Relaxed structures from a DFT study of the aqueous equilibrium [Ce(C3H2O4)2(H2O)4]⁻ ⇌ [Ce(C3H2O4)2(OH)(H2O)2]²⁻ + H2O + H⁺; ligand, in any protonation state: malonate

They can include metastable forms and fragments. Learned potentials proposed many of the starting structures.

A dissolved species (6 C, 1 Ce, 15 H and 14 O atoms, charge -2, doublet), relaxed in B3LYP-D4 in a continuum of water:
36
pbc="F F F"
Ce -0.156 0.335 -0.005
O 1.025 0.804 -2.259
C 2.23 1.11 -2.523
O 2.946 1.833 -1.777
C 2.826 0.545 -3.798
C 3.25 -0.933 -3.687
O 3.145 -1.523 -2.571
O 3.696 -1.466 -4.733
H 2.089 0.617 -4.612
H 3.715 1.121 -4.096
O -1.688 1.139 1.823
C -1.961 0.742 2.999
O -1.093 0.358 3.83
C -3.422 0.694 3.405
C -4.11 -0.643 3.062
O -3.469 -1.516 2.403
O -5.291 -0.785 3.464
H -3.524 0.852 4.488
H -3.984 1.488 2.89
O -0.49 -1.423 -2.049
O -1.272 -1.768 0.951
O -1.778 1.424 -1.184
O 1.998 -1.158 -0.197
O 1.473 2.314 0.375
O 1.08 0.055 2.354
H -2.561 1.717 -0.696
H -2.085 -1.624 1.515
H 1.98 2.1 1.174
H 0.323 0.145 3.003
H 2.405 -1.26 -1.102
H -1.373 -1.321 -2.438
H 1.437 -0.836 2.485
H 2.105 2.198 -0.397
H -1.509 -2.448 0.304
H 1.954 -2.049 0.178
H 0.09 -0.838 -2.58

A dissolved species (6 C, 1 Ce, 11 H and 12 O atoms, charge -2, doublet), relaxed in B3LYP-D4 in a continuum of water:
30
pbc="F F F"
Ce -0.296 1.123 0.774
O 0.978 -2.63 -0.941
C 2.201 -2.589 -1.269
O 2.697 -3.21 -2.242
C 3.179 -1.746 -0.424
C 2.494 -0.899 0.631
O 1.948 0.184 0.241
O 2.466 -1.307 1.823
H 3.89 -2.444 0.044
H 3.743 -1.101 -1.114
O -1.001 0.697 -1.566
C -2.096 0.373 -2.134
O -2.256 0.353 -3.374
C -3.27 -0.047 -1.241
C -3.641 0.949 -0.139
O -2.727 1.288 0.689
O -4.816 1.37 -0.082
H -4.149 -0.256 -1.862
H -2.966 -0.981 -0.739
O 0.521 0.057 3.033
O 0.681 2.976 -0.824
O -0.731 -1.489 0.753
O -0.208 2.949 2.145
H 0.879 0.727 3.636
H 0.925 2.646 -1.703
H -0.602 3.797 1.896
H -0.044 -1.906 0.161
H -0.577 -1.872 1.629
H 1.312 -0.458 2.699
H 1.466 3.444 -0.499

A dissolved species (6 C, 1 Ce, 9 H and 11 O atoms, charge -2, doublet), relaxed in B3LYP-D4 in a continuum of water:
27
pbc="F F F"
Ce -0.58 -0.887 -0.015
O 0.192 1.419 -0.503
C -0.323 2.584 -0.424
O 0.121 3.585 -1.028
C -1.545 2.76 0.485
C -2.737 1.862 0.13
O -2.546 0.6 0.118
O -3.839 2.401 -0.112
H -1.229 2.492 1.507
H -1.861 3.809 0.482
O 1.477 -1.227 1.369
C 2.727 -1.196 1.11
O 3.618 -1.404 1.96
C 3.142 -0.859 -0.326
C 2.498 -1.751 -1.393
O 1.223 -1.761 -1.462
O 3.241 -2.411 -2.152
H 4.233 -0.894 -0.416
H 2.802 0.173 -0.52
O -0.742 -0.288 2.601
O -1.506 -0.755 -2.479
O -1.695 -2.772 0.46
H -0.86 0.653 2.804
H -1.263 -1.489 -3.066
H -2.288 -3.496 0.686
H 0.21 -0.463 2.729
H -2.471 -0.685 -2.544

A dissolved species (6 C, 1 Ce, 7 H and 10 O atoms, charge -2, doublet), relaxed in B3LYP-D4 in a continuum of water:
24
pbc="F F F"
Ce 0.599 0.096 -0.601
O -1.701 0.591 -1.369
C -2.775 -0.1 -1.403
O -3.834 0.283 -1.944
C -2.752 -1.473 -0.717
C -1.678 -2.419 -1.268
O -0.459 -2.046 -1.168
O -2.033 -3.504 -1.774
H -3.738 -1.944 -0.793
H -2.517 -1.298 0.346
O 0.264 -0.518 1.738
C 0.716 -0.046 2.838
O 0.329 -0.418 3.964
C 1.81 1.024 2.747
C 1.401 2.273 1.955
O 1.012 2.102 0.749
O 1.481 3.389 2.509
H 2.66 0.57 2.209
H 2.138 1.311 3.752
O 2.679 -0.691 -0.853
O 1.046 1.395 -2.836
H 1.68 0.999 -3.454
H 3.418 -1.158 -1.26
H 0.255 1.584 -3.366

A dissolved species with 12 outer waters (6 C, 1 Ce, 33 H and 23 O atoms, charge -2, doublet), relaxed in B3LYP-D4 in a continuum of water:
63
pbc="F F F"
Ce 0.792 0.421 0.042
O -0.988 -0.109 -1.595
C -1.981 -0.895 -1.595
O -2.862 -0.899 -2.496
C -2.157 -1.861 -0.423
C -0.909 -2.647 -0.035
O -0.955 -3.899 -0.038
O 0.128 -1.988 0.306
H -2.424 -1.236 0.446
H -2.988 -2.542 -0.623
O -0.85 0.486 1.837
C -1.933 1.122 2.04
O -2.57 1.072 3.12
C -2.516 1.95 0.898
C -1.583 2.941 0.203
O -0.343 2.651 0.093
O -2.085 3.988 -0.262
H -3.415 2.478 1.234
H -2.829 1.235 0.117
O 2.621 2.018 -1.006
O 2.135 -1.02 -1.671
O 2.491 -0.063 1.608
H 3.427 1.836 -0.467
H 2.367 2.962 -0.85
H 3.118 -0.901 -1.739
H 1.992 -1.957 -1.47
H 2.547 -1.004 1.847
O 4.618 0.907 0.493
H 3.85 0.489 1.016
H 5.229 1.291 1.137
O 1.491 4.469 -0.661
H 1.753 4.979 0.119
H 0.719 3.917 -0.365
O -3.22 1.519 -3.7
H -3.848 1.369 -4.421
H -3.067 0.622 -3.303
O 1.76 -2.862 2.274
H 1.157 -2.679 1.51
H 1.927 -3.816 2.26
O 1.863 1.002 3.936
H 2.142 0.647 3.033
H 2.689 1.207 4.396
O 0.852 -1.527 4.566
H 1.218 -0.624 4.418
H 1.144 -2.04 3.778
O 3.741 1.579 -3.49
H 4.283 2.344 -3.733
H 3.281 1.843 -2.657
O 4.796 -0.47 -1.898
H 4.608 0.244 -2.547
H 4.889 0.003 -1.04
O -4.192 -3.301 -3.035
H -3.746 -3.962 -2.461
H -3.746 -2.45 -2.825
O -4.322 3.367 -1.892
H -3.928 2.708 -2.507
H -3.587 3.618 -1.294
O -2.939 -5.202 -1.363
H -2.216 -4.732 -0.871
H -2.486 -5.888 -1.876
O -1.909 -1.115 4.712
H -2.096 -0.329 4.147
H -0.94 -1.266 4.624

A dissolved species with 12 outer waters (6 C, 1 Ce, 33 H and 23 O atoms, charge -2, doublet), relaxed in B3LYP-D4 in a continuum of water:
63
pbc="F F F"
Ce 0.743 -0.208 0.399
O -0.863 -1.231 -1.192
C -1.885 -1.988 -1.078
O -2.871 -1.943 -1.841
C -1.899 -2.984 0.084
C -0.506 -3.383 0.551
O -0.087 -4.544 0.295
O 0.187 -2.519 1.171
H -2.412 -2.474 0.917
H -2.491 -3.862 -0.2
O -1.332 0.089 1.767
C -2.39 0.78 1.602
O -3.397 0.693 2.337
C -2.407 1.759 0.425
C -1.21 2.703 0.447
O -0.054 2.187 0.332
O -1.408 3.937 0.582
H -3.344 2.322 0.411
H -2.333 1.154 -0.494
O 2.061 1.132 -1.524
O 2.523 -1.799 -0.7
O 2.108 0.071 2.22
H 2.978 0.773 -1.491
H 2.158 2.048 -1.184
H 2.368 -1.901 -1.674
H 2.591 -2.721 -0.347
H 2.33 -0.563 2.915
O 2.029 -2.023 -3.384
H 2.799 -1.781 -3.921
H 1.386 -1.281 -3.506
O 2.33 3.45 0.074
H 1.439 3.077 0.286
H 2.96 2.927 0.622
O 0.201 0.05 -3.326
H -0.288 -0.43 -2.613
H 0.828 0.609 -2.818
O 4.013 1.653 1.393
H 4.629 1.878 2.106
H 3.32 1.033 1.8
O -1.233 -6.018 -1.714
H -0.83 -5.488 -0.984
H -0.477 -6.391 -2.192
O -2.801 0.281 -3.527
H -1.851 0.464 -3.624
H -2.826 -0.511 -2.938
O -0.903 -1.766 3.746
H -0.407 -2.324 3.122
H -1.176 -1.027 3.153
O -3.819 4.96 1.305
H -3.607 5.656 1.944
H -2.941 4.587 1.033
O -5.183 2.815 2.519
H -4.712 3.573 2.106
H -4.559 2.059 2.424
O 2.63 -4.407 0.152
H 1.655 -4.533 0.287
H 3.021 -4.505 1.033
O 4.556 0.078 -0.853
H 4.497 0.615 -0.03
H 3.992 -0.709 -0.678
O 0.728 5.698 0.857
H 1.485 5.117 0.646
H -0.041 5.088 0.766

A dissolved species with 12 outer waters (6 C, 1 Ce, 35 H and 24 O atoms, charge -2, doublet), relaxed in B3LYP-D4 in a continuum of water:
66
pbc="F F F"
Ce -0.505 0.565 0.49
O -0.135 -1.477 -0.936
C 0.916 -2.018 -1.403
O 0.948 -2.632 -2.501
C 2.194 -1.922 -0.587
C 2.714 -0.491 -0.432
O 1.888 0.432 -0.185
O 3.956 -0.304 -0.532
H 1.968 -2.278 0.431
H 2.974 -2.558 -1.014
O 0.557 1.858 2.343
C 1.354 1.573 3.306
O 1.464 2.271 4.335
C 2.229 0.332 3.161
C 1.492 -0.982 2.903
O 0.435 -0.971 2.205
O 1.998 -2.034 3.375
H 2.876 0.493 2.282
H 2.877 0.223 4.038
O -2.379 -0.943 1.685
O -2.691 0.397 -1.106
O -0.169 2.491 -0.856
O -2.508 2.203 1.33
H -2.307 -0.865 2.648
H -3.294 -0.646 1.453
H -2.704 -0.438 -1.633
H -2.611 1.151 -1.743
H 0.718 2.532 -1.242
H -2.088 2.883 1.92
H -3.16 1.73 1.869
O 3.292 -3.224 -3.754
H 3.184 -2.861 -4.646
H 2.442 -3.012 -3.289
O -0.956 -2.421 -4.454
H -0.258 -2.516 -3.757
H -0.979 -3.28 -4.902
O -1.005 4.07 2.582
H -0.898 4.502 1.701
H -0.329 3.346 2.579
O -2.214 2.665 -2.534
H -1.376 2.644 -1.98
H -2.816 3.225 -2.001
O 0.808 -4.23 2.306
H 0.73 -4.878 3.022
H 1.229 -3.43 2.727
O -2.504 -2.121 -2.123
H -2.219 -2.245 -3.053
H -1.639 -2.023 -1.654
O -3.581 4.019 -0.47
H -4.493 4.276 -0.274
H -3.342 3.332 0.197
O -0.872 4.938 -0.055
H -1.832 4.907 -0.226
H -0.559 4.036 -0.367
O -4.687 0.113 0.697
H -5.344 -0.521 0.371
H -4.09 0.293 -0.073
O 5.349 -1.871 -2.378
H 4.874 -1.34 -1.699
H 4.634 -2.339 -2.863
O 4.75 2.184 0.29
H 4.468 1.287 -0.022
H 5.717 2.147 0.305
O -1.724 -3.687 1.218
H -1.931 -2.74 1.356
H -0.835 -3.819 1.616

A dissolved species with 12 outer waters (6 C, 1 Ce, 35 H and 24 O atoms, charge -2, doublet), relaxed in B3LYP-D4 in a continuum of water:
66
pbc="F F F"
Ce 0.174 0.06 0.389
O 0.806 -0.511 -2.009
C 1.16 -1.658 -2.419
O 0.587 -2.25 -3.373
C 2.329 -2.373 -1.752
C 3.026 -1.634 -0.616
O 2.305 -1.147 0.312
O 4.28 -1.574 -0.62
H 1.932 -3.316 -1.34
H 3.052 -2.65 -2.532
O 1.509 1.08 2.268
C 1.573 0.866 3.513
O 1.749 1.77 4.374
C 1.386 -0.577 3.995
C -0.053 -0.998 3.702
O -0.344 -1.272 2.5
O -0.892 -0.999 4.643
H 2.067 -1.221 3.422
H 1.601 -0.652 5.066
O -0.657 -2.484 0.053
O -2.057 0.104 -1.085
O 0.792 2.183 -0.454
O -1.57 1.429 1.698
H -0.799 -2.678 0.994
H -1.494 -2.745 -0.402
H -2.066 -0.501 -1.873
H -2.863 -0.095 -0.586
H 0.98 2.833 0.238
H -2.186 1.005 2.341
H -2.032 2.212 1.318
O -1.41 2.719 -1.791
H -0.545 2.613 -1.28
H -1.828 1.844 -1.636
O -2.665 3.66 0.48
H -2.285 3.438 -0.407
H -3.625 3.63 0.356
O -0.071 1.349 -3.883
H -0.553 1.962 -3.284
H 0.195 0.616 -3.278
O 1.36 4.273 3.323
H 1.523 3.374 3.707
H 1.34 4.867 4.087
O -3.137 0.171 3.596
H -2.405 -0.355 4.007
H -3.723 -0.488 3.196
O 1.26 -4.791 -4.113
H 0.625 -5.01 -4.81
H 1.024 -3.869 -3.841
O 5.274 -0.319 1.605
H 4.919 -0.772 0.798
H 6.237 -0.386 1.521
O -0.309 1.223 6.323
H -0.589 0.406 5.857
H 0.446 1.528 5.78
O -2.048 -1.539 -3.265
H -2.243 -0.942 -4.026
H -1.096 -1.789 -3.374
O 2.349 2.562 -2.603
H 1.739 2.229 -3.285
H 1.82 2.436 -1.763
O -2.162 0.31 -5.305
H -2.886 0.951 -5.246
H -1.395 0.747 -4.851
O -2.92 -3.257 -1.332
H -2.774 -2.667 -2.107
H -3.735 -2.931 -0.92

A dissolved species with 12 outer waters (6 C, 1 Ce, 37 H and 25 O atoms, charge -2, doublet), relaxed in B3LYP-D4 in a continuum of water:
69
pbc="F F F"
Ce -0.252 0.041 -0.581
O 1.546 0.131 -2.316
C 2.353 -0.789 -2.641
O 2.526 -1.163 -3.836
C 3.113 -1.5 -1.534
C 2.21 -2.42 -0.706
O 0.957 -2.182 -0.711
O 2.748 -3.342 -0.055
H 3.952 -2.084 -1.933
H 3.514 -0.75 -0.834
O 1.718 0.642 0.752
C 2.052 0.527 1.97
O 2.722 1.394 2.586
C 1.609 -0.735 2.715
C 0.085 -0.835 2.762
O -0.532 -1.03 1.678
O -0.502 -0.696 3.873
H 1.985 -1.601 2.15
H 2.027 -0.745 3.726
O -2.88 -0.351 -0.121
O -3.376 1.259 -2.214
O -0.764 2.046 -1.843
O -1.092 1.87 1.119
H -3.112 0.052 0.729
H -3.236 0.254 -0.828
H -2.449 1.604 -2.12
H -3.944 2.03 -1.992
H -0.521 2.029 -2.78
H -1.694 1.587 1.847
H -1.499 2.661 0.707
O -1.43 -1.085 -2.664
H -0.893 -1.192 -3.495
H -2.172 -0.506 -2.907
O -4.615 3.64 -1.392
H -3.722 3.861 -1.026
H -5.182 3.521 -0.616
O 1.402 3.556 -1.138
H 0.607 3.003 -1.366
H 1.237 4.414 -1.557
O 0.74 -0.049 6.184
H 0.095 0.499 6.656
H 0.294 -0.289 5.329
O -2.609 0.969 3.263
H -1.958 0.28 3.543
H -3.413 0.477 3.039
O 2.14 3.93 1.534
H 1.849 3.77 0.609
H 2.389 3.042 1.874
O 3.656 -3.589 -4.395
H 3.267 -3.835 -5.247
H 3.261 -2.706 -4.185
O 0.042 -1.409 -4.918
H -0.149 -0.705 -5.557
H 0.973 -1.242 -4.621
O -2.036 3.928 -0.543
H -1.543 4.761 -0.523
H -1.529 3.315 -1.16
O 1.204 -4.469 1.962
H 0.327 -4.469 1.536
H 1.778 -4.071 1.264
O 2.976 1.427 5.343
H 2.196 0.926 5.67
H 2.893 1.387 4.362
O -0.819 -4.171 -0.046
H -0.162 -3.473 -0.282
H -1.671 -3.803 -0.368
O -3.041 -2.903 -1.195
H -3.166 -2.114 -0.626
H -2.483 -2.526 -1.906

A dissolved species with 12 outer waters (6 C, 1 Ce, 37 H and 25 O atoms, charge -2, doublet), relaxed in B3LYP-D4 in a continuum of water:
69
pbc="F F F"
Ce -0.519 0.801 -0.423
O 1.477 0.571 -1.933
C 2.281 -0.406 -1.979
O 2.541 -1.04 -3.041
C 2.934 -0.868 -0.683
C 1.945 -1.581 0.243
O 0.736 -1.212 0.221
O 2.377 -2.487 1.002
H 3.791 -1.521 -0.883
H 3.288 0.017 -0.128
O 1.227 2.142 0.673
C 1.816 2.165 1.799
O 2.77 2.933 2.068
C 1.344 1.177 2.875
C -0.174 1.136 2.993
O -0.831 0.57 2.075
O -0.722 1.693 3.989
H 1.692 0.181 2.559
H 1.804 1.426 3.836
O -2.829 -0.385 0.053
O -3.669 0.501 -2.347
O -1.424 2.021 -2.294
O -1.881 2.833 0.505
H -3.284 0.051 0.79
H -3.318 -0.118 -0.773
H -2.86 1.088 -2.402
H -4.418 1.135 -2.304
H -0.989 1.925 -3.153
H -2.363 2.824 1.365
H -2.419 3.345 -0.135
O -1.127 -1.104 -2.315
H -0.641 -0.965 -3.171
H -2.065 -0.98 -2.531
O 3.666 -4.406 -0.543
H 3.306 -3.762 0.108
H 3.102 -4.248 -1.34
O -5.464 2.661 -2.191
H -4.661 3.216 -2.027
H -5.965 2.696 -1.362
O 0.329 -0.793 -4.579
H 1.206 -0.863 -4.116
H 0.274 -1.58 -5.141
O 3.154 3.719 4.703
H 3.052 3.413 3.772
H 2.271 3.556 5.104
O -3.079 3.912 -1.76
H -2.813 4.78 -2.096
H -2.388 3.239 -2.097
O 2.049 -3.783 -2.689
H 2.279 -2.84 -2.841
H 1.141 -3.757 -2.308
O -3.04 2.778 3.019
H -2.273 2.327 3.457
H -3.77 2.143 3.081
O -2.021 -3.048 0.741
H -1.523 -3.34 -0.053
H -2.312 -2.139 0.519
O -0.559 -3.656 -1.62
H -1.096 -4.25 -2.165
H -0.795 -2.74 -1.923
O 0.166 -3.359 2.538
H -0.603 -3.191 1.952
H 0.941 -3.055 2.012
O 6.122 -3.406 -1.241
H 6.727 -4.162 -1.257
H 5.246 -3.79 -0.985
O 0.615 3.201 5.794
H 0.138 2.646 5.121
H 0.091 4.013 5.862
